TaCoNi (I4mm), (100) facet, d_slab = 4.7 Å by MVS (remark: doubtful) -> net magnetic moment μ 0.2 Bohr magnetons per atom